First-principles data

When a Zn atom (bonded to 5 O; 3.39 Å from the defect) at an O vacancy holding one H (charge +1; as H on metal; the missing O was bonded to 2 In, 1 Ga and 1 Zn; nearest metals Ga at 1.8 Å, Zn at 2.2 Å, In at 2.6 Å, In at 2.8 Å and Ga at 3.3 Å) in a-InGaZnO<sub>4</sub> cooled at a rate of 270 × 10¹² K/s is calculated with r2SCAN meta-GGA (remark: such values missed their lab check; a learned potential made the glass), the ⁶⁷Zn NQCC (C_Q) is 12.9 MHz and the electric field gradient asymmetry parameter is 0.88.